Task: estimate the a mean-field microkinetic model on r2SCAN+rVV10//rev-vdW-DF2 (worse than guessing on published processes) result for thermal ALD of Ni2Si on Ni-terminated δ-Ni2Si(100) (axes b < a < c) from Ni(tmeda)Cl2, then SiHCl3, then H2 (doses: 10 Pa for 2 s then 100 Pa for 10 s then 100 Pa for 10 s, with 5 s purges, tmeda: tetramethylethylenediamine) (remark: this model missed its lab check; growth from the precursor alone may be false; the model has no sink for the precursor's carbon, so any that stays limits growth; some by-products' volatility is assumed; the precursor may be bound too weakly, as this method favours another spin; self-limited growth).
Answer: net Ni deposition per ALD cycle at 100 °C 1.2 atoms/nm² and net Si deposition per ALD cycle at 100 °C 0.61 atoms/nm²